Computed values

[r2SCAN] Rh2TlPb (Fm-3m): formation energy = 0.07 eV per atom
[r2SCAN] LiCl (F-43m): formation energy = -2.06 eV per atom [experimental value: LiCl (cubic, Fm-3m): formation enthalpy -408.8 kJ/mol (298 K)]
[r2SCAN] LuRh3B2 (P6/mmm): formation energy = -0.76 eV per atom
[r²SCAN+rVV10] Ti2O3(CNO)2 (P-1): formation energy = -1.29 eV per atom
[r²SCAN+rVV10] NiHf2S4 (Cm): formation energy = -1.55 eV per atom
[r²SCAN+rVV10] Rb2Zn3Te4 (C222): formation energy = -0.80 eV per atom
[r2SCAN] SrTiF6 (R-3): formation energy = -3.93 eV per atom
[r2SCAN] Ta6NbSb (Pm-3): formation energy = -0.09 eV per atom